First-principles data

crystal; case; functional; shortest distance from the molecule's Hf to an inhibitor's H [Å]; height of the precursor's Hf above the undisturbed layer's top heavy atom [Å]; net Bader charge of the adsorbed molecule [e]
Ru (0001), bare; "tetrakis(dimethylamido)hafnium adsorbed on a full inhibitor layer of trimethylamine (bound by NMe3 → C3H8N* + ½ H2; 3.2 per nm²), surface cell area 1.57 nm²"; r²SCAN+rVV10; 3.41; 3.6; -0.02